First-principles data

With HSE06 hybrid DFT, we obtain for ZrPtGa (P63/mmc) (+0.75% uniaxial strain along [11-20]) a theoretical bandgap energy of 0.0 eV.

Calculations on rock-salt strontium selenide with DFT (PBEsol) yield a theoretical bandgap energy of 2.0 eV. As measured, it has a band gap of 3.81 eV (NaCl type, single crystal, 2 K, indirect, X conduction band to Gamma valence band).

Calculations on CoHfGe2 (P4/nmm, #129) with HSE06 hybrid DFT yield a theoretical bandgap energy of 0.0 eV.

Calculations on ordered Mg0.75Zn0.25O (Pm-3m, #221) with HSE12 yield a theoretical bandgap energy of 4.7 eV.

With vdW-DF2, we obtain for selenium (P3_121, #152) a theoretical bandgap energy of 0.6 eV. Experiment gives it a band gap of 1.86 eV.

With DSH, we obtain for alpha-magnesium sesquicarbide (-3.6% equibiaxial strain in (001)) a theoretical bandgap energy of 3.3 eV.

Calculations on Cd2InTlF4Cl2 (I4mm, #107) with evGW0@PBEsol yield a theoretical bandgap energy of 3.5 eV.

With HSEsol, we obtain for CuRhMg4 (I422, #97) a theoretical bandgap energy of 0.0 eV.

Calculations on BeRb2O2 (Ibam, #72) with r2SCANh yield a theoretical bandgap energy of 3.6 eV.

Calculations on MgBa4Te5 (I4/mmm, #139) with HSE06 hybrid DFT yield a theoretical bandgap energy of 1.9 eV.

With r2SCAN+D3(BJ), we obtain for Ca3Mg3Zn2 (P-62m) a theoretical bandgap energy of 0.0 eV.

With WC, we obtain for AlHfTi6 (P-6m2, #187) a theoretical bandgap energy of 0.0 eV.

Calculations on Zn4ZrY (F-43m, #216) (fixed YZrAl4 cell) with HSE06 hybrid DFT yield a theoretical bandgap energy of 0.0 eV.

With HSE03, we obtain for PdY (Cmcm, #63) (uniaxial [010] strain of +1.2%) a theoretical bandgap energy of 0.0 eV.

Calculations on Ru2Nb2VTa3 (Fmmm, #69) with HSE06 hybrid DFT yield a theoretical bandgap energy of 0.0 eV.

With r2SCANh, we obtain for Cu2ZnAl2Se5 (Cm) a theoretical bandgap energy of 1.6 eV.